Simulation summary

[ωB97X-D3(BJ)] gaseous InMeF(dmp)⁺, doublet, cation of: (3-dimethylaminopropyl)fluoro(methyl)indium: maximum C-In-F angle = 140 deg, smallest C–In–N bond angle = 80 deg, maximum C-In-N angle = 123 deg, angle subtended at In by F and N = 93 deg